DFT results

Formula  System  Theory  Remark  Oxygen K-edge photoabsorption onset (defined by σ reaching 0.25 Mb) [eV]  O K-edge XAS centroid (528–548 eV) [eV]  X-ray absorption peak energy Ep (O K edge, 1st of 2 peaks) [eV]  O K-edge XAS peak position (peak 2 of 2) [eV]
amorphous InGaZnO4  O atom (of a hydroxyl; neighbours Ga at 1.89 Å (which has 4 O), Ga at 1.89 Å (4 O); H at 1.005 Å; 1.0 Å from the defect) at interstitial H (charge +1; as a hydroxyl; nearest metals Ga at 2.4 Å, Zn at 2.6 Å, Ga at 2.6 Å, Ga at 3.1 Å and Zn at 3.1 Å), broadening = 1 eV, energy calibrated to expt. ZnO peak  r2SCAN with a full core hole  such values missed their lab check; a learned potential made the glass  534.40  539.75  536.4  539.6